Simulation summary

crystal; case; theory; remark; binding energy (positive if bound) relative to interstitial H 5.8 Å into the amorphous InGaZnO4, Fermi level at the VBM of amorphous InGaZnO4 [eV]; binding energy (positive if bound) relative to interstitial H 5.8 Å into the amorphous InGaZnO4, Fermi level at the CBM of amorphous InGaZnO4 [eV]
W substituting for Ga, with H added, near the a-HfO2/a-InGaZnO4 interface; in the amorphous InGaZnO4, 2.8 Å away from interface 1; HSE06; "one site in one model; includes a wider rearrangement of the stack; an unsure charge correction; not checked against measurements"; 0.51; 0.51